With PBEsol on HSE06 geometries, we obtain for an O vacancy with added F (charge +1; 0.5 Å into the amorphous SiO2 from the interface; nearest its centre are F at 0.0 Å, Si at 1.6 Å and In at 2.3 Å) in a stack of amorphous SiO2 on amorphous InGaZnO4 (model 2) (remark: atoms' shifts narrowly missed their lab check; one small model of the interface; includes a wider rearrangement of the stack) an initial-state O 1s core-level shift (CLS) in binding energy due to the defect for a single atom at 3.6 Å from its centre (lower in value of 2 inequivalent sites there) of -0.29 eV, a defect-induced O 1s BE shift without final-state effects (one atom 3.6 Å from the defect center, higher signed value of the 2 site types there) of 0.83 eV, an initial-state O 1s binding energy shift due to the defect, for a single atom 3.7 Å from the defect centre of 0.25 eV and an initial-state Si 2p binding energy shift due to the defect, for a single atom 3.7 Å from the defect centre of 0.40 eV.

Calculations on an As dangling bond (backed by two Ga and one Al) (charge +1; 1.0 Å into the GaAs from the interface; nearest its centre are As at 0.0 Å, As at 2.5 Å and Ga at 2.5 Å) in a stack of Al2O3 on As-terminated GaAs(001) with PBEsol on HSE06 geometries (remark: atoms' shifts narrowly missed their lab check; one small model of the interface) yield an initial-state O 1s core-level shift (CLS) in binding energy due to the defect for a single atom at 3.4 Å from its centre (lower in value of 2 inequivalent sites there) of 0.23 eV, a defect-induced O 1s BE shift without final-state effects (one atom 3.4 Å from the defect center, higher signed value of the 2 site types there) of 0.31 eV, an initial-state Al 2p binding energy shift due to the defect, for a single atom 3.8 Å from the defect centre of 0.33 eV, an initial-state As 3d binding energy shift due to the defect, for a single atom 3.8 Å from the defect centre of 0.17 eV, an initial-state ΔBE(As 3d) due to the defect (avg. of 2 atoms, 3.9 Å from defect center) of 0.18 eV and an initial-state Ga 2p binding energy shift due to the defect, for a single atom 3.9 Å from the defect centre of 0.31 eV.

With PBEsol on HSE06 geometries, we obtain for an O vacancy (charge +2; 0.7 Å into the amorphous SiO2 from the interface at the Ga face (0001) of GaN; nearest its centre are N at 2.3 Å, Ga at 2.3 Å and Si at 2.4 Å) in a stack of SiO₂ on the polar planes of GaN (remark: atoms' shifts narrowly missed their lab check; one small model of the interface) an initial-state O 1s binding energy shift due to the defect, for a single atom 2.9 Å from the defect centre of 2.14 eV, an initial-state Ga 2p binding energy shift due to the defect, for a single atom 3.0 Å from the defect centre of 0.82 eV, an initial-state N 1s binding energy shift due to the defect, for a single atom 3.0 Å from the defect centre of 1.04 eV, an initial-state O 1s binding energy shift due to the defect, for a single atom 3.1 Å from the defect centre of 0.83 eV, an initial-state N 1s binding energy shift due to the defect, for a single atom 3.1 Å from the defect centre of 0.94 eV and an initial-state Ga 2p binding energy shift due to the defect, for a single atom 3.3 Å from the defect centre of 1.32 eV.

With PBEsol on HSE06 geometries, we obtain for an O vacancy (charge +2; 2.5 Å into the monoclinic HfO2 from the interface; nearest its centre are O at 1.8 Å, O at 2.2 Å and Hf at 2.3 Å) in a stack of (001)-oriented monoclinic HfO₂ on amorphous SiO₂ (remark: atoms' shifts narrowly missed their lab check; one small model of the interface) an initial-state ΔBE(O 1s) due to the defect (avg. of 2 atoms, 3.7 Å from defect center) of 0.51 eV, an initial-state O 1s binding energy shift due to the defect, for a single atom 3.8 Å from the defect centre of 0.56 eV and an initial-state Hf 4f binding energy shift due to the defect, for a single atom 3.8 Å from the defect centre of 0.44 eV.

With PBEsol on HSE06 geometries, we obtain for a Ge dangling bond (backed by two Si and one Ge) (charge -1; 1.0 Å into the Si0.75Ge0.25 from the interface; nearest its centre are Ge at 0.0 Å, Si at 2.4 Å and Si at 2.5 Å) in a stack of SiO₂ on the (001) surface of relaxed Si₀.₇₅Ge₀.₂₅ (remark: atoms' shifts narrowly missed their lab check; one small model of the interface; the alloy is an ordered stand-in) an initial-state O 1s binding energy shift due to the defect, for a single atom 4.0 Å from the defect centre of -0.31 eV, an initial-state Si 2p binding energy shift due to the defect, for a single atom 4.0 Å from the defect centre of -0.34 eV, an initial-state Si 2p core-level shift (CLS) in binding energy due to the defect for a single atom at 4.1 Å from its centre (lower in value of 2 inequivalent sites there) of -0.35 eV and a defect-induced Si 2p BE shift without final-state effects (one atom 4.1 Å from the defect center, higher signed value of the 2 site types there) of -0.23 eV.

Calculations on interstitial C (charge 0; 5.7 Å into the amorphous SiO2 from the interface; nearest its centre are C at 0.0 Å, O at 1.2 Å and Si at 1.9 Å) in a stack of SiO₂/4H-SiC(1-100) with PBEsol on HSE06 geometries (remark: atoms' shifts narrowly missed their lab check; one small model of the interface) yield an initial-state O 1s binding energy shift due to the defect, for a single atom 3.5 Å from the defect centre of -0.08 eV, an initial-state O 1s binding energy shift due to the defect, for a single atom 3.6 Å from the defect centre of -0.10 eV, an initial-state Si 2p binding energy shift due to the defect, for a single atom 3.7 Å from the defect centre of -0.06 eV and an initial-state Si 2p binding energy shift due to the defect, for a single atom 3.9 Å from the defect centre of -0.09 eV.

With PBEsol on HSE06 geometries, we obtain for an O vacancy (charge 0; 4.8 Å into the amorphous SiO2 from the interface; nearest its centre are Si at 1.2 Å, Si at 1.4 Å and O at 2.1 Å) in a stack of amorphous Al2O3 on amorphous SiO2 (remark: atoms' shifts narrowly missed their lab check; one small model of the interface) an initial-state ΔBE(O 1s) due to the defect (avg. of 2 atoms, 3.9 Å from defect center) of -0.03 eV and an initial-state O 1s binding energy shift due to the defect, for a single atom 4.0 Å from the defect centre of -0.08 eV.

Calculations on a Ge dangling bond (backed by three O) (charge +1; 4.4 Å into the amorphous GeO2 from the interface; nearest its centre are Ge at 0.0 Å, O at 1.7 Å and O at 1.7 Å) in a stack of GeO₂/Ge(001) stack with PBEsol on HSE06 geometries (remark: atoms' shifts narrowly missed their lab check; one small model of the interface; atoms move off their sites) yield a mean initial-state O 1s core-level shift (CLS) in binding energy due to the defect for 2 atoms at 3.9 Å from its centre (lower in value of 2 inequivalent sets there) of 0.42 eV, a defect-induced O 1s BE shift without final-state effects (one atom 3.9 Å from the defect center, higher signed value of the 2 site types there) of 0.52 eV and an initial-state O 1s binding energy shift due to the defect, for a single atom 4.0 Å from the defect centre of 0.42 eV.

Calculations on C on O's site (1.0 Å outside the electrode's outer plane; nearest its centre are C at 0.0 Å, O at 1.4 Å and N at 1.4 Å) in a stack of m-phase HfO₂(010) film between TiN(001) contacts with 7.5 added oxygen atoms per square nanometer with PBEsol on r²SCAN geometries (remark: atoms' shifts narrowly missed their lab check; one small model of the interface; includes a wider rearrangement of the stack; atoms move off their sites) yield an initial-state O 1s binding energy shift due to the defect, for a single atom 1.4 Å from the defect centre of 0.80 eV, an initial-state N 1s binding energy shift due to the defect, for a single atom 1.4 Å from the defect centre of 1.37 eV, an initial-state Ti 2p binding energy shift due to the defect, for a single atom 2.1 Å from the defect centre of -0.17 eV, an initial-state Ti 2p binding energy shift due to the defect, for a single atom 2.2 Å from the defect centre of -0.51 eV, an initial-state Hf 4f binding energy shift due to the defect, for a single atom 2.5 Å from the defect centre of 0.39 eV and an initial-state O 1s core-level shift (CLS) in binding energy due to the defect for a single atom at 2.7 Å from its centre (lower in value of 2 inequivalent sites there) of -0.02 eV.

Calculations on a Si dangling bond (backed by three Si) (charge -1; 0.4 Å into the Si from the Si/SiO2 interface at the channel's lower face; nearest its centre are Si at 0.0 Å, Si at 2.3 Å and Si at 2.4 Å) in a stack of ZrO₂/SiO₂/Si(001) with PBEsol on HSE06 geometries (remark: atoms' shifts narrowly missed their lab check; one small model of the interface) yield a mean initial-state O 1s core-electron binding energy shift (ΔCEBE) induced by the defect on 3 atoms lying 3.5 Å from its centre, the higher in value of 2 classes at that radius of -0.24 eV, an initial-state Si 2p binding energy shift due to the defect, for a single atom 3.5 Å from the defect centre of -0.17 eV, an initial-state ΔBE(Si 2p) due to the defect (avg. of 2 atoms, 3.7 Å from defect center) of -0.33 eV, an initial-state Si 2p binding energy shift due to the defect, for a single atom 3.8 Å from the defect centre of -0.31 eV, an initial-state ΔBE(Si 2p) due to the defect (avg. of 3 atoms, 3.9 Å from defect center) of -0.30 eV and an initial-state O 1s binding energy shift due to the defect, for a single atom 3.9 Å from the defect centre of -0.22 eV.